Formula; Space group; System; Theory; Remark; E_surf [J m⁻²]
Ga2Os; Fddd; (001) surface plane, t_film = 8.7 Å; DFT (r2SCAN); -; 1.96
Nb5Bi; Cmmm; (100) surface, 9.2 Å film; DFT (PBEsol); -; 1.89
Zr4RuRh; P4/mmm; (110) surface, 4.6 Å film; DFT (PBEsol); -; 1.86
AlPdBaSi2; I-4m2; (100) surface plane, t_film = 6.4 Å; PET-OMAD-S (machine-learned potential); -; 0.89
AlGa3N2As2; Cm; (010) surface plane, t_film = 7.1 Å; DFT (LDA); doubtful: it includes the strain energy of another functional's geometry; 0.24
FeCoGaSi; F-43m; (110) surface, 3.9 Å film; hybrid DFT (HSE06); doubtful: it includes the strain energy of another functional's geometry; 0.60
ZrScN2; R-3m; (11-20) surface plane, t_film = 11.2 Å; DFT (PBEsol); -; 3.01
PdSr2; I4/mcm; (101) surface plane, t_film = 5.1 Å; DFT (LDA); -; 0.70
Au7InGe2; I4/mmm; (100) surface plane, t_film = 6.5 Å; DFT (PBEsol); doubtful: the cell's symmetry or starting geometry may have kept it from a lower structure; 0.80
AgZn2GaS4; I-42m; (100) surface, 11.0 Å film; PET-MAD-S 1.6 (machine-learned potential); -; 0.76
CdFrP; P4/nmm; (100) surface plane, t_film = 15.7 Å; PET-MAD-S 1.6+D3(BJ) (machine-learned potential); -; 0.48
TiSi2-type Al2Ru; -; (010) surface plane, t_film = 12.0 Å; r2SCAN+rVV10; doubtful: it includes the strain energy of another functional's geometry; 2.83
In5Te2Se2S; R3m; (11-20) surface, 8.3 Å film; SevenNet-l3i5 (machine-learned potential); -; 0.10
Al2BP3; Imm2; (100) surface plane, t_film = 9.0 Å; DFT (r2SCAN); -; 0.95
CoSb2-type RhP2; -; (100) surface plane, t_film = 15.8 Å; DFT (r2SCAN); -; 1.18
Bi2Sc2Sr2S; I4/mmm; (100) surface plane, t_film = 9.7 Å; hybrid DFT (HSE06); doubtful: it includes the strain energy of another functional's geometry; 0.59